An antimony-for-selenium substitution in Ag2SeO3 (P2_1/c, No. 14) (1 in 8) was studied in DD-r2SCANH, where its computed energy separation between the highest filled and lowest empty states equals 2.315 eV, its total spin magnetic moment of the cell equals 1 μB and its largest single-site spin moment (m_max) equals 0.433 μB.